PBEsol run on alpha-cristobalite SiO₂ (101) surface carrying 4.9 × 10¹⁴ single silanols/cm², band of the bend of CH bonded to two C and Hf (the 6th highest in wavenumber of 6 such; 3 modes per cell) at the reacting site after the step O-H* + HfCp(NMe2)3 → O-Hf(C5H5)(NMe2)2* + HNMe2, supercell cross-section 1.6 nm² (remark: not checked against measurements; the product may have lower forms; rough, from few k-points) finished: infrared intensity (per cell, summed over both in-plane directions) = 170 km/mol
PBEsol run on Si(001)-2×1 with all other surface sites capped by H, band of the symmetric Si-H stretch of SiH3 bonded to Ge (one mode per cell) at the reacting site after the step SiH4(g) → SiH3* + H* (at the two atoms of one dimer (bare Ge and bare Ge)), supercell cross-section 2.4 nm² (remark: not checked against measurements; the product may have lower forms; rough, from few k-points) finished: infrared intensity (per cell, summed over both in-plane directions) = 43 km/mol